Simulation summary

Task: estimate the PBEsol result for the Hf_Sb defect in permingeatite (Cu3SbSe4) (substituted fraction x = 1/4).
Answer: density of states within about 0.4 eV of the Fermi level 0.418 states/eV per atom

Q: What does r2SCAN give for Fe2Ir2Mn2AlGa (P-4m2)?
A: The density of states within about 0.4 eV of the Fermi level is 0.661 states/eV per atom, the spin polarisation near the Fermi level is -49.90 %, the largest spin moment on one atom is 3.646 μB, the orbital moment of the most magnetic element is 0.049 μB and the energy of mixing from FeIrMnGa and FeIrMnAl in the F-43m structure is -2.449 meV/atom.

Q: What does WC give for Co3Mn2Ta (Cmmm)?
A: The density of states within about 0.4 eV of the Fermi level is 0.632 states/eV per atom, the spin polarisation near the Fermi level is 25.12 % and the largest spin moment on one atom is 3.088 μB.

Task: estimate the BEEF-vdW result for the V_Ni^{×} defect in Ag2Cu3NiSn2 (Pm) (cell size N_atoms = 32).
Answer: density of states within about 0.4 eV of the Fermi level 0.357 states/eV per atom

Task: estimate the rev-vdW-DF2 result for the F_N defect in NbO-type molybdenum mononitride (substituted fraction x = 1/12).
Answer: density of states within about 0.4 eV of the Fermi level 0.412 states/eV per atom

Q: What does r2SCAN give for SrAl (Cmcm)?
A: The density of states within about 0.4 eV of the Fermi level is 0.704 states/eV per atom.

Q: What does PBEsol give for Ta6TiW (Pm-3)?
A: The density of states within about 0.4 eV of the Fermi level is 1.032 states/eV per atom.

Q: What does r2SCAN give for the Al_Ti defect in titanium disilicide (TiSi2) (P3212) (substituted fraction x = 1/9) (remark: doubtful: the average over energy may be far from the value at the Fermi level itself, and can even change the other way)?
A: The density of states within about 0.4 eV of the Fermi level is 0.372 states/eV per atom.

Task: estimate the r2SCAN result for the Nb_Zr defect in Ba2O6RhZr (Fm-3m) (substituted fraction x = 1/4).
Answer: density of states within about 0.4 eV of the Fermi level 0.318 states/eV per atom, spin polarisation near the Fermi level -48.01 %, net spin moment of the cell 2.998 μB and largest spin moment on one atom 0.495 μB

Task: estimate the HSE06 result for the Ga_Al defect (9-fold site) in Al5Pd (I4/mcm) (substituted fraction x = 1/40).
Answer: density of states within about 0.4 eV of the Fermi level 0.216 states/eV per atom

Task: estimate the rev-vdW-DF2 result for the Bi_Sb^{×} defect in BiSbSc2 (R-3m) (cell size N_atoms = 28).
Answer: density of states within about 0.4 eV of the Fermi level 0.228 states/eV per atom

Q: What does r2SCAN give for Ti3VTe8 (R-3m)?
A: The density of states within about 0.4 eV of the Fermi level is 0.481 states/eV per atom, the spin polarisation near the Fermi level is 36.51 % and the largest spin moment on one atom is 1.797 μB.

Task: estimate the vdW-DF-cx result for As6P9S3Sc16Zr2 (P1) (pair in the close arrangement).
Answer: density of states within about 0.4 eV of the Fermi level 0.271 states/eV per atom

Task: estimate the HSE06 result for A15 Nb3Pt (Pm-3n) (remark: doubtful: the average over energy may be far from the value at the Fermi level itself, and can even change the other way).
Answer: density of states within about 0.4 eV of the Fermi level 0.903 states/eV per atom

Q: What does optB88-vdW give for the Nb_Zr defect in B4VZr (P6/mmm) (substituted fraction x = 1/4)?
A: The density of states within about 0.4 eV of the Fermi level is 0.376 states/eV per atom.

Task: estimate the HSE06 result for Cr4Se8Ti (P-3m1).
Answer: density of states within about 0.4 eV of the Fermi level 0.105 states/eV per atom, spin polarisation near the Fermi level 65.36 % and largest spin moment on one atom 3.220 μB

Q: What does r2SCAN-L give for Ge2NiSi2Ti3 (Pm)?
A: The density of states within about 0.4 eV of the Fermi level is 0.595 states/eV per atom.

Q: What does r2SCAN+rVV10 give for GeNi6Zn2 (P-62m)?
A: The density of states within about 0.4 eV of the Fermi level is 0.835 states/eV per atom.

Task: estimate the PBEsol result for S8SnZr4 (R-3m).
Answer: density of states within about 0.4 eV of the Fermi level 0.363 states/eV per atom

Q: What does HSE03 give for Nb substituting for V (site 1 of 2) in CaV3Sb4 (Fmmm) (1 in 12)?
A: The density of states within about 0.4 eV of the Fermi level is 0.611 states/eV per atom.

Q: What does r2SCAN give for the Li_Pd defect (5-fold site) in Ca2Ge4Pd3Rh (P-4m2) (8.33% Li doping)?
A: The density of states within about 0.4 eV of the Fermi level is 0.423 states/eV per atom.

Task: estimate the HSE06 result for the Pt_Ag defect (site 1 of 3) in Ag5In3 (Cmmm) (substituted fraction x = 1/20).
Answer: density of states within about 0.4 eV of the Fermi level 0.278 states/eV per atom

Q: What does r2SCAN give for a neutral Ag vacancy (site 2 of 2) in Ag2MnAlS4 (I-4) (32-atom cell) (remark: doubtful: the average over energy may be far from the value at the Fermi level itself, and can even change the other way)?
A: The density of states within about 0.4 eV of the Fermi level is 0.372 states/eV per atom.

Q: What does MS0 give for a neutral Ag vacancy in ZrNi4Ag (F-43m) (24-atom cell)?
A: The density of states within about 0.4 eV of the Fermi level is 0.692 states/eV per atom.